Calculated properties

Q: What does PBE give for IrCoSi4(11-20) in R-3m, No. 166 (3.9 Å film)?
A: The avg. NN distance r_NN is 2.293 Å, the film thickness measured between the outermost atomic centers is 2.064 Å and the minimum interatomic distance is 2.239 Å.

Task: estimate the PBEsol result for neutral Te on the Se site (TeSe) (3-fold site) in a sheet of ScSb3Se2Te4 (20-atom cell) (remark: doubtful).
Answer: ionization potential 4.87 eV